1. Ruddlesden-Popper O4Sr2Ti: AFQMC on cohesion (with the RPA's size correction) AFQMC cohesive energy 5.985 eV per atom, relative correlation contribution to the cohesive energy 37 %
2. Mg2BN2Br (R-3m): AFQMC on cohesion (with the RPA's size correction) AFQMC cohesive energy 4.612 eV per atom, relative correlation contribution to the cohesive energy 33 %
3. Ba2OTe (P4/nmm): AFQMC on cohesion (with the RPA's size correction) AFQMC cohesive energy 4.661 eV per atom, relative correlation contribution to the cohesive energy 34 %
4. CaB2C2 (I4/mcm): AFQMC on cohesion (with the RPA's size correction) AFQMC cohesive energy 6.16 eV per atom, relative correlation contribution to the cohesive energy 27 %
5. CuIn3P2S2 (P-4m2): AFQMC on cohesion (with the RPA's size correction) AFQMC cohesive energy 3.552 eV per atom, relative correlation contribution to the cohesive energy 46 %
6. Cs2Mg2Te3 (C2/m): AFQMC on cohesion (with the RPA's size correction) AFQMC cohesive energy 2.90 eV per atom, relative correlation contribution to the cohesive energy 34.8 %
7. BaSn2Br6 (P-31m): AFQMC on cohesion (with the RPA's size correction) AFQMC cohesive energy 3.308 eV per atom, relative correlation contribution to the cohesive energy 36 %
8. Al2CS (I-42d): AFQMC on cohesion (with the RPA's size correction) AFQMC cohesive energy 5.185 eV per atom, relative correlation contribution to the cohesive energy 32 %